Computed values

compound	method	remark	valence band lineup (film measured from the substrate) [eV]	conduction band lineup (film measured from the substrate) [eV]
GaP(110) [F-43m] covered by CuRhO2(10-14) [R-3m]	r2SCAN+rVV10 with HSE06 band edges	-	-0.536	-0.457
KErS2(10-14) [R-3m] covered by CaCl2(110) [Pnnm]	r2SCAN+rVV10 with HSE06 band edges	4f levels left out	-1.98	1.87
SnTe(110) [Fm-3m] covered by GaSb(110) [F-43m]	r2SCAN+rVV10 with HSE06 band edges	-	-0.119	0.241
Fm-3m SrO(100) on C2/c Y2MoO6(100), fit 2	r2SCAN+rVV10 with HSE06 band edges	-	0.413	1.86
MgAl2Se4(0001) [R-3m] covered by MgBr2(0001) [P-3m1], coincidence cell 2	r2SCAN+rVV10 with HSE06 band edges	-	-2.54	0.958
R-3c Al2O3(01-12) on Pca21 HfO2(110)	r2SCAN+rVV10 with HSE06 band edges	-	-0.386	1.77
P4/nmm PbClF(001) on P63/mmc InSe(0001)	r2SCAN+rVV10 with HSE06 band edges	-	-2.44	0.722
CaMg2Bi2(10-11) [P-3m1] covered by CaMg2Sb2(10-11) [P-3m1]	r2SCAN+rVV10 with HSE06 band edges	-	-0.762	-0.158
InSb(110) [F-43m] covered by NaI(100) [Fm-3m]	r2SCAN+rVV10 with HSE06 band edges	-	-2.10	2.16
SrTiO3(100) [Pm-3m] covered by BaO(100) [Fm-3m]	r2SCAN+rVV10 with HSE06 band edges	-	0.212	0.104
Ga2AsP(100) [P-4m2] [zincblende (110)] covered by TiO2(112) [I41/amd], coincidence cell 3	r2SCAN+rVV10 with HSE06 band edges	-	-3.29	-1.45
CdSe(10-10) [P63mc] covered by ZrO2(111) [Fm-3m]	r2SCAN+rVV10 with HSE06 band edges	-	-2.09	1.45